compound; case; functional; remark; quadrupole coupling C_Q of ¹⁷O [MHz]; field-gradient asymmetry η
amorphous InGaZnO4 (cooled at 3 K/ps); O atom (bonded to 1 Ga and 2 Zn at 1.79 to 2.02 Å), defect-free, quenched sample 7; r²SCAN; "such values missed their lab check; a learned potential made the glass"; 4.77; 0.37